Calculated properties

Ga on Ti's site in amorphous Ti42C17N41, mean over sites / r²SCAN (remark: not checked against measurements; a learned potential made the glass; sites were chosen for an easy hop of the host's atom) / binding energy to a neighbouring Ti vacancy (positive if they attract) 0.32 eV
Ti-site Pd in amorphous Ti₄₂C₁₇N₄₁, mean of the per-site values / r²SCAN (remark: not checked against measurements; a learned potential made the glass; some hops differ from the host atom's; only 1 site gave a value; sites were chosen for an easy hop of the host's atom) / binding energy to a neighbouring Ti vacancy (positive if they attract) 0.74 eV
Ti-site Pd in amorphous Ti₄₂Si₈N₅₀, mean of the per-site values / r²SCAN (remark: not checked against measurements; a learned potential made the glass; some hops differ from the host atom's; only 2 sites gave a value; sites were chosen for an easy hop of the host's atom) / binding energy to a neighbouring Ti vacancy (positive if they attract) -0.29 eV
Y on Ti's site in amorphous Ti38B25N37, mean over sites / RPBE on r2SCAN geometries (remark: not checked against measurements; a learned potential made the glass; only 2 sites gave a value; sites were chosen for an easy hop of the host's atom) / binding energy to a neighbouring Ti vacancy (positive if they attract) 0.75 eV / activation energy of the vacancy hop relative to Ti's own (barrier difference less binding) -1.47 eV
Ti-site K in amorphous Ti₄₂Si₈N₅₀, mean of the per-site values / r²SCAN (remark: not checked against measurements; a learned potential made the glass; some hops differ from the host atom's; only 1 site gave a value; sites were chosen for an easy hop of the host's atom) / binding energy to a neighbouring Ti vacancy (positive if they attract) 0.26 eV